We ran HSE06 on r2SCAN geometries on a Zn atom (neighbours O at 1.93, 1.98 and 1.99 Å; nearest metal Ga at 2.99 Å; 2.12 Å from the defect) at an O vacancy (charge +1; the missing O was bonded to 1 In, 1 Ga and 2 Zn; nearest metals Ga at 1.8 Å, Zn at 2.1 Å, Zn at 2.5 Å, In at 2.6 Å and Ga at 3.5 Å) in a-InGaZnO4 (cooling rate 3 K/ps) (remark: not checked against measurements; a learned potential made the glass; it may ionize in a larger cell; the isotropic part lacks core polarization; this form is never the stable one in HSE06) and found that its A_iso(⁶⁷Zn) is 172 MHz, its smallest-magnitude ⁶⁷Zn A-tensor principal component is 163 MHz, its principal value of A(⁶⁷Zn) with the second-largest magnitude is 164 MHz and its ⁶⁷Zn HFC tensor principal value of greatest magnitude is 187 MHz.